Within HSE06 on r²SCAN geometries, an O atom (bonded to 3 In and 1 Zn; 3.28 Å from the defect) at an O vacancy (charge +2; the missing O was bonded to 2 In and 1 Ga; nearest metals In at 2.4 Å, Ga at 2.5 Å, In at 2.6 Å, Ga at 3.2 Å and In at 3.4 Å) in InGaZnO$_4$ in a low-density amorphous state at 5.24 g/cm³ (remark: such values missed their lab check; a learned potential made the glass) is found to have a C_Q(¹⁷O) of 3.17 MHz.
The etch step (*Si)3Si• + SF4(g) → (*Si)3SiF + SF3(g) (the dangling bond taking F from SF4) on Si(111), with one H on each top Si atom (1.15 nm² cell) was studied in r²SCAN+rVV10 (remark: a structure isn't fully relaxed), where its product Si-F bond length (new bond) equals 1.62 angstrom.
Within r²SCAN+rVV10, the etch step (*O)3Si(OH) + HI(g) → (*O)3SiI + H2O(g) (HI replacing OH) on α-cristobalite SiO$_2$(101) with 4.9 Q3 silanols per nm² (lateral cell area of 1.63 nm²) (remark: this method missed its lab check on barriers) is found to have an activation barrier relative to the adsorbed state of 0.94 eV, a transition state energy with respect to the separated reactants of 0.64 eV and a reverse activation energy from the adsorbed products of 0.75 eV.
The reaction O-[C5H13O2Si]* + MoO2Cl2 → O-MoOCl2(O[C5H13O2Si])* at a full inhibitor layer of trimethoxy(propyl)silane (bound by Si(nPr)(OMe)3 + H* → SiC5H13O2* + CH4O; 2.5 per nm²) on amorphous HfO$_2$ film surface with an areal OH density of 6.7/nm² (10 Pa gas pressure, 1.19 nm² cell) was studied in transition-state theory on HSE06-D3(BJ)//r²SCAN+rVV10 (remark: not checked against measurements; an unconfirmed saddle; one patch of a glass that a learned potential made; the product can fall back, so it assumes a further step that takes 1 s; with estimated vibrations), where its log10(net TOF / s⁻¹) at 250 °C, without competing reactions equals -10.6, its log10(net TOF / s⁻¹) at 400 °C, without competing reactions equals -11.3 and its log10(net TOF / s⁻¹) at 550 °C, without competing reactions equals -11.7.
the CHCHC(CC)CHCHCC + O → CCHC(CC)CHCHCC + OH reaction with all species adsorbed on Ru(0001) was studied in rev-vdW-DF2 (remark: this method missed its lab check), where its activation barrier with respect to the separately adsorbed reactants equals 1.38 eV.